Simulation summary

At the DD-PBE0 level, oxygen vacancy (V_O) in a-InGaZnO4 (remark: a learned potential made the glass; not checked against measurements) shows a sample-to-sample standard deviation of the +2/0 charge-state transition level, between the ground-state sites of each charge of 0.07 eV.